an O vacancy holding one H in amorphous InGaZnO4, mean over 4 sites with 3 In + 1 Zn around the site | DFT-HSE06 (remark: a learned potential made the glass; not checked against measurements; in r2SCAN it would probably ionise first at some sites) | lowest activation energy for one-step transfer of H from metal to oxygen forming OH, charge +1: 1.26 eV | lowest saddle-point energy relative to the initial site for one H hop between metals, q = +1: 2.46 eV